As measured, FeSi (phase not stated) has a saturation moment per atom of 0.1 μB (5 K, disordered alloy, per Fe atom, magnetisation measurements). According to rev-vdW-DF2, ε-FeSi has a magnetic moment of 0.0 Bohr magnetons per atom.